Computed values

Sc₃C (112̄0) in No. 166, thickness t = 9.8 Å by HISS => E_vac − E_F 3.0 eV
Ta₃WRu₂ (101) in No. 123, thickness t = 9.0 Å by GAM => E_vac − E_F 4.1 eV
RhNiP (101̄0) in No. 189, thickness t = 10.2 Å by optB88-vdW => E_vac − E_F 5.0 eV
Ru₂AuAl₃, (110)-oriented film, ≈11-Å-thick layer with the outermost Al substituted by In, indices in the ordered crystal's lattice basis by HSE06 => E_vac − E_F 4.3 eV
Ta₅W₄Zn (101) in No. 123, thickness t = 12.7 Å by HISS => E_vac − E_F 3.9 eV
Ru₂AgCu₃ (110) in No. 38, thickness t = 4.4 Å by r²SCAN => E_vac − E_F 4.8 eV
Sc3Ir2Zn in P4/mmm, (110) surface, 6.7 Å film by SG4 => E_vac − E_F 3.8 eV
Ti₃AgTe₆ (112̄0) in No. 148, thickness t = 9.8 Å by HSE12s => E_vac − E_F 5.0 eV
Sc₂Co₂Zn (100) in No. 71, thickness t = 11.8 Å by vdW-DF2 => E_vac − E_F 3.5 eV
Ti₃Ru₂Pt (110) in No. 123, thickness t = 8.8 Å by r²SCAN+SOC => E_vac − E_F 4.4 eV
IrCo₇Ni₂ (100) in No. 12, thickness t = 6.2 Å by HSE06 => E_vac − E_F 4.2 eV
Ti₃Ru₂Sn₃ (101̄0) in No. 189, thickness t = 18.8 Å by AM05 => E_vac − E_F 3.8 eV
Sc₂NiIn₂Sn₄ (100) in No. 65, thickness t = 8.5 Å by r²SCAN+rVV10 => E_vac − E_F 4.3 eV
Sr3Al2SnGe in Imm2, (100) surface, 10.8 Å film by r²SCAN => E_vac − E_F 3.5 eV
MgTaNi₂ (110) in No. 123, thickness t = 4.3 Å by HSE06 => E_vac − E_F 4.1 eV
HfZr₃NbN₅ (010) in No. 44, thickness t = 6.8 Å by PBEsol => E_vac − E_F 2.4 eV
HgI₂, In(Hg) in a sheet, 1 out of 8 by r²SCAN => E_vac − E_F 4.8 eV
MgScZr₂, (110)-oriented film, approximately 9 Å thick, with Zn on the outermost Mg sites by HSE06 => E_vac − E_F 3.2 eV
AuNi3Sn3 in Cm, (010) surface, 8.0 Å film by r²SCAN+rVV10 => E_vac − E_F 4.6 eV
MoCr, (110)-oriented film, approximately 10 Å thick, with Ti on the outermost Cr sites by r²SCAN => E_vac − E_F 4.9 eV
TiNi₂Si₃ (101) in No. 139, thickness t = 3.7 Å by AM05 (remark: doubtful) => E_vac − E_F 4.4 eV
TiAlV₂C₄ (010) in No. 12, thickness t = 4.4 Å by r²SCAN (remark: doubtful: the cells may differ in a second way, such as a distortion that only some of them made, so their differences needn't come from the stated change) => E_vac − E_F 4.6 eV
Pd2P in Fm-3m, (111) surface, 16.3 Å film by PBEsol => E_vac − E_F 4.4 eV
NbMo₄ (010) in No. 69, thickness t = 4.5 Å by r²SCAN => E_vac − E_F 4.5 eV